According to PBEsol on HSE06 geometries, a defect pair of a calcium-for-hafnium substitution and an oxygen vacancy in m-HfO2 (charge -1, spin 1/2, on the O site with 3 Hf at a mean 2.08 Å, about C1 symmetry, nucleus: Hf with 6 O at 2.04 to 2.23 Å, 3.44 Å from the atom with the most spin) (remark: hardly checked against measurements for such a metal; the orbital term is left out, and may be large; the isotropic part lacks core polarization) has a ¹⁷⁷Hf isotropic hyperfine parameter a_iso of 113 MHz and a ¹⁷⁷Hf anisotropic hyperfine parameter b (A∥ = a + 2b) of 11.2 MHz.